According to BLYP, Cu4TiTe2S2 (space group Fmm2) has a calculated band gap of 0.94 eV.
At the PBEsol level, In5NP4 (space group R3m) (-1.5% uniaxial strain parallel to [0001]) shows a calculated band gap of 0.00 eV.